CHGNet 0.3.0 (machine-learned potential) gives Bi6OsO12 (space group R-3, No. 148) a lowest q = 0 optical phonon frequency ν_opt (minus sign if imaginary) of 56.85 1/cm.
HSE12 gives a sheet of Sn2SeTe (+1.2% biaxial strain in its plane) an electron affinity of 3.38 eV.